Calculated properties

At the PET-MAD-S 1.6 (machine-learned potential) level, InB3As4 (P-4m2) shows a lowest optical phonon at the zone centre (negative if imaginary) of 71.44 cm⁻¹.
At the DFT-PBEsol level, hexagonal lanthanum oxide (P-3m1) shows a lowest optical phonon at the zone centre (negative if imaginary) of 103.6 cm⁻¹, a mean electronic relative permittivity of 4.887, a long-wavelength refractive index (mean over directions) of 2.211 and a birefringence (extraordinary less ordinary index) of -0.016. Experimentally, it has an electronic permittivity of 4 (refractive index squared) and a refractive index of 1.89 (at 2000 nm).
According to DFT-PBEsol, Ta3NbCo4Ge4 (P-43m) (+1% uniaxial strain along [110], other dimensions held) has a lowest optical phonon at the zone centre (negative if imaginary) of 118.8 cm⁻¹.
At the DFT (r2SCAN) level, the tin zirconium iodide SnZrI6 (R-3) shows a lowest optical phonon at the zone centre (negative if imaginary) of 20.52 cm⁻¹, a mean electronic relative permittivity of 7.273 and a long-wavelength refractive index (mean over directions) of 2.697.
According to DFT (r2SCAN), GaInAsSb (P21/m) (in the InGaPSb lattice) has a lowest optical phonon at the zone centre (negative if imaginary) of 18.58 cm⁻¹.
At the HSE06+D3(BJ) level, BiIn2SbS2 (Cm) (uniaxial [010] strain of -1%) shows a lowest optical phonon at the zone centre (negative if imaginary) of 47.65 cm⁻¹.
According to DFT-PBEsol, Ba2NF (R-3m) (at 8 GPa) has a lowest optical phonon at the zone centre (negative if imaginary) of 78.04 cm⁻¹.
According to DFT-PBEsol, the vanadium tungsten nitride VW3N4 (Amm2) has a lowest optical phonon at the zone centre (negative if imaginary) of 140.9 cm⁻¹, an electron-phonon coupling constant λ of 0.752 and an electrons' mean free path at 300 K of 4.122 nm.
According to DFT (r2SCAN), Hg6SSe2Te3 (P3m1) has a lowest optical phonon at the zone centre (negative if imaginary) of 13.12 cm⁻¹.
At the PET-MAD-S 1.6 (machine-learned potential) level, the indium gallium aluminum antimonide InGaAl2Sb4 (Amm2) shows a lowest optical phonon at the zone centre (negative if imaginary) of 33.15 cm⁻¹, a mean lattice thermal conductivity at 300 K of 15.86 W/(m K) and a mean lattice thermal conductivity at 300 K with a single isotope of each element of 16.01 W/(m K).
At the HSE12 level, Rh5Mg (Cmmm) shows a lowest optical phonon at the zone centre (negative if imaginary) of 106.7 cm⁻¹.
At the DFT-PBEsol level, the cesium lithium sulfide CsLiS (P63/mmc) shows a lowest optical phonon at the zone centre (negative if imaginary) of 45.21 cm⁻¹, a mean electronic relative permittivity of 4.038, a mean lattice thermal conductivity at 300 K of 2.353 W/(m K), a lattice thermal conductivity across the c axis at 300 K of 2.616 W/(m K), a lattice thermal conductivity along the c axis at 300 K of 1.826 W/(m K) and a mean lattice thermal conductivity at 300 K with a single isotope of each element of 2.387 W/(m K).
According to HISS, AlCu2BS4 (I-4) ((001) biaxial strain, ε∥ = +1.6%, ε⊥ = 0) has a lowest optical phonon at the zone centre (negative if imaginary) of 86.39 cm⁻¹.
At the DFT-PBEsol level, InZr4N2S (P-6m2) shows a lowest optical phonon at the zone centre (negative if imaginary) of 76.09 cm⁻¹, a resistivity from phonons at 300 K (in the basal plane) of 22.25 μΩ cm, a resistivity from phonons at 300 K (along c) of 67.42 μΩ cm, an electron-phonon coupling constant λ of 0.390 and an electrons' mean free path at 300 K of 6.486 nm.
At the DFT-PBEsol level, B3N2As (I-4m2) (at 7.5 GPa) shows a lowest optical phonon at the zone centre (negative if imaginary) of 253.5 cm⁻¹, a mean lattice thermal conductivity at 300 K of 147.9 W/(m K), a lattice thermal conductivity across the c axis at 300 K of 178.2 W/(m K) and a mean lattice thermal conductivity at 300 K with a single isotope of each element of 154.7 W/(m K).
According to hybrid DFT (HSE06), LaPt4Al3 intermetallic (R-3m) has a lowest optical phonon at the zone centre (negative if imaginary) of 68.04 cm⁻¹.